DFT results

At the r2SCAN level, Li4Ge3 [No. 12] shows a volumetric mass density of 3.35 g/cc, an energy relative to competing phases of 68 meV per atom and a total DOS at the Fermi energy of 0.15 per eV per atom.